DFT results

crystal  functional  remark  separation work with plain, relaxed crystal surfaces as the final state [J/m2]  ideal work of cleavage of the bulk crystal on the GB planes [J/m2]
Σ73 (11 -3 4)[11-2] symmetric tilt grain boundary in bcc W  r2SCAN  not checked against measurements  5.27  8.03